[DFT-HSE06] beta-Ga2O3 (space group C2/m), Li on Ga's site next to Ti on Ga's site, charge 0, spin 1/2, on the Ga site with 4 O at a mean 1.84 Å and the Ga site with 6 O at a mean 2.00 Å, about C1 symmetry, nucleus: Ga with 6 O at 1.92 to 2.08 Å, 2.01 Å from the atom with the most spin (remark: the sign means little, as η is near 1): CQ(⁶⁹Ga) = -9.37 MHz, electric field gradient asymmetry parameter = 0.93
[r2SCAN on HSE06 geometries] wurtzite GaN (space group P63mc), B on Ga's site next to interstitial F, charge 0, spin 1/2, about Cs symmetry, nucleus: Ga with 4 N at 1.90 to 1.96 Å, 4.41 Å from the atom with the most spin, mean of 2 alike: CQ(⁶⁹Ga) = 6.98 MHz, integrated spin magnetization in the atom's Voronoi volume = 0.006 electrons